According to r2SCAN+rVV10, a gain peak (mostly the antisymmetric C-H stretch of CH3 bonded to N) in the infrared difference spectrum (after less before, reacting groups only, field normal to the surface, 20 cm-1 line width) of the step O-SiMe3* + SiH(NMe2)3 → O-SiH(NMe2)2* + SiMe3(NMe2) (earlier: SiMe3(NMe2) binds at O-H and loses NMe2 as HNMe2) on α-cristobalite SiO2(101) slab bearing 4.9 single silanols (≡Si-OH) per square nanometer of surface (cell covering 1.6 square nanometres) (remark: such values missed their lab check in r2SCAN+rVV10; the product may have lower forms) has a harmonic wavenumber of 3004 cm⁻¹.